{"compound": "a 3-atom Au cluster on Si(111), with one CH3 on each top Si atom", "system": "lowest form found, unreacted with the surface", "method": "DFT-PBEsol", "remark": "the same calculation in r2SCAN+rVV10 missed its lab check; may include a change of the surface itself; an atom lies within the surface; includes the cost of raising sunken adatoms to the surface; the intact adatom is only metastable; rests on an intact structure that is metastable against reacting with the surface", "binding energy per atom relative to isolated adatoms (positive = bound) [eV]": 0.45, "detachment energy of one atom to an isolated adatom [eV]": 0.42}
{"compound": "zinc-blende GaP", "space_group": "F-43m", "system": "N on P's site next to O on P's site, charge +1, Cs symmetry, atom: the defect's O, with 3 Ga as neighbours", "method": "DFT (r2SCAN)", "largest eigenvalue of the on-site force-constant matrix (all other atoms held fixed) [eV/Å²]": 9.68, "self-force constant along the middle principal axis with the rest of the lattice frozen [eV/Å²]": 9.43, "smallest eigenvalue of the on-site force-constant matrix with all other atoms held fixed [eV/Å²]": 4.02}
{"compound": "AlClI2* → AlI2* + Cl* step on the (101) face of Al/Cu-terminated θ-CuAl2", "method": "optB88-vdW//rev-vdW-DF2", "remark": "the same calculation in rev-vdW-DF2 missed its lab check", "forward barrier Ea,fwd, referenced to the adsorbed reactant [eV]": 0.14, "saddle-point energy with respect to the gaseous reactant [eV]": -1.76}
{"compound": "Mo", "space_group": "Im-3m, No. 229", "system": "randomly distributed Ga_Mo substitutional defects, 12.0 per 100 lattice sites", "method": "r2SCAN on PBEsol geometries", "DOS at EF [states/(eV atom)]": 0.55}